Computed values

NbSnTe4 (P3m1) by LAK => electronic DOS in a window of about ±0.2 eV centered on the Fermi energy 0.706 states/eV per atom
B1 InP by SCAN => electronic DOS in a window of about ±0.2 eV centered on the Fermi energy 0.513 states/eV per atom, Fermi-surface average of vF 7.107 10⁵ m/s
TiTaNb5Ru7 (Amm2), -1% uniaxial strain along [100] by PET-MAD-S 1.6 (machine-learned potential) => volume per atom 15.7 Å³/atom
LiLaVAs2 (Pmmm), +2.4% biaxial strain in the (100) plane by PBEsol => magnetic moment 0.42 μB per atom
Ti2SiGe (Pmmm), +1.2% biaxial strain in the (100) plane by PBE => electronic DOS in a window of about ±0.2 eV centered on the Fermi energy 0.633 states/eV per atom, strain-induced change in total energy 2.590 meV/atom, average in-plane normal stress (+ tensile, − compressive) 2.103 GPa
AsIn4P2Sb (Cm) by PBEsol => average nearest-neighbor distance at the 4-coordinate In site 2.640 Å
Al8Co4Zr (I4/mmm) by MS2 (remark: doubtful: it includes the strain energy of another functional's geometry) => ΔEf -0.51 eV per atom
N2TaW (P3m1), +1.6% biaxial (0001) strain at constant perpendicular cell length by PBE => electronic DOS in a window of about ±0.2 eV centered on the Fermi energy 0.635 states/eV per atom, strain-induced change in total energy 9.292 meV/atom, average in-plane normal stress (+ tensile, − compressive) 7.355 GPa
AlAuGa (R-3m) by PBEsol => volume per atom 18.4 Å³/atom
CuS4TlY2 (Cmcm) by PBE => theoretical lowest direct band-gap energy E_dir 1.155 eV
C4Si3Ti (P3m1), -4.5% uniaxial deformation along [11-20] by PET-OMAD-S (machine-learned potential) => strain-induced change in total energy 26.31 meV/atom, uniaxial tensile stress (negative in compression) -17.54 GPa
B2NP (R3m), -2% equibiaxial strain in (0001) by PBE => strain-induced change in total energy 11.86 meV/atom, average in-plane normal stress (+ tensile, − compressive) -11.11 GPa